Simulation summary

Q: What does DSH give for a neutral K vacancy in Cs3KCl4 (Cmmm) (32-atom cell)?
A: The net spin moment of the cell is 1 μB.

Q: What does LDA+SOC give for a (110) slab of ordered YTe₀.₅Se₀.₅ (P4mm, no. 99) (8.7-Å-thick slab)?
A: The density of states within about 0.2 eV of the Fermi level is 0.477 states/eV per atom.

Q: What does DFT (PBEsol) give for a (101) slab of In₂Rh (I4/mcm, no. 140) (8.6-Å-thick slab) (remark: doubtful: the cells may differ in a second way, such as a distortion that only some of them made, so their differences needn't come from the stated change)?
A: The density of states within about 0.2 eV of the Fermi level is 0.691 states/eV per atom.

Task: estimate the DFT (PBEsol) result for Sn₃In₅Au₄ (R3m, no. 160).
Answer: density of states within about 0.4 eV of the Fermi level 0.351 states/eV per atom, shear modulus (Hill average) 20.53 GPa, Young's modulus (Hill average) 56.34 GPa, elastic constant C11 101.1 GPa, elastic constant C12 57.71 GPa and elastic constant C13 61.36 GPa

Q: What does DFT (PBEsol) give for Cu₄Pd₇Ti (P3̄m1, no. 164)?
A: The lowest optical phonon at the zone centre (negative if imaginary) is 51.27 cm⁻¹.

Q: What does PET-OMat-S (machine-learned potential) give for MnFeCo20Ni2 (Amm2)?
A: The formation energy is 0.0 eV/atom.

Task: estimate the r2SCAN+D4 result for a neutral missing Ga atom (site 1 of 6) in ordered In₀.₁₂₅Ga₀.₇₅Al₀.₁₂₅N (P3m1, no. 156) (vs. pure elements, 48 atoms/cell).
Answer: formation energy 7.8 eV

Task: estimate the r2SCAN+D4 result for a 2D sheet of Bi₂MgF₁₂ (P1̄, no. 2) (2-layer-thick film).
Answer: calculated smallest direct gap 3.463 eV

Task: estimate the r2SCAN+D3(BJ) result for BiTi₁₁Mg₆O₃₀ (P1, no. 1).
Answer: largest spin moment on one atom 0.154 μB

Q: What does mBEEF give for BiZrY (I4/mmm, no. 139)?
A: The density of states within about 0.2 eV of the Fermi level is 0.999 states/eV per atom.

Q: What does DFT-LDA give for a Ni-on-Ga substitution in GaInO₃ II (1 out of 8)?
A: The net spin moment of the cell is 1 μB and the largest spin moment on one atom is 0.743 μB.

Q: What does DFT-LDA give for the (100) surface of ScCoH3 (Cmcm) (5.2 Å film)?
A: The magnetic moment is 0.1 μB/atom.

Task: estimate the DFT (PBEsol) result for a neutral Hf-on-Ti antisite (site 1 of 4) in NbTi₄HfN₆ (P3m1, no. 156) (48-atom supercell).
Answer: density of states within about 0.4 eV of the Fermi level 0.401 states/eV per atom

Task: estimate the DFT (PBEsol) result for the (11-20) surface of YInSnBr6 (P312) (14.8 Å film).
Answer: ionization potential 6.0 eV

Q: What does hybrid DFT (HSE06) give for Ga substituting for Al in Hf2Ta2AlC3 (P63/mmc) (25% Ga)?
A: The density of states within about 0.4 eV of the Fermi level is 0.214 states/eV per atom.

Task: estimate the DFT (PBEsol) result for RhLaCa₂ (Cmcm, no. 63).
Answer: density of states within about 0.2 eV of the Fermi level 0.649 states/eV per atom, shear modulus (Hill average) 17.43 GPa, Young's modulus (Hill average) 43.75 GPa, Poisson's ratio (Hill average) 0.255, longitudinal speed of sound in a polycrystal 3.458 km/s and transverse speed of sound in a polycrystal 1.984 km/s